Pr4Cu3Bi8 (P-42m); r2SCAN; formation energy per atom -0.63 eV per atom
Hg3In2Se6 (R3); r2SCAN+rVV10; formation energy per atom -0.43 eV per atom
Hf2In3C4 (P63/mmc); r2SCAN; formation energy per atom 0.23 eV per atom
ordered CdSe0.5S0.5 (Pna21); r2SCAN+rVV10; formation energy per atom -0.76 eV per atom
anti-CdI2-type dititanium oxide; r2SCAN; formation energy per atom -1.98 eV per atom
Ni2SbTe (P-6m2); r2SCAN+rVV10; formation energy per atom -0.22 eV per atom
Y3Co (Pnma); r2SCAN; formation energy per atom -0.03 eV per atom
Li2Sn (Cmcm); r2SCAN; formation energy per atom -0.41 eV per atom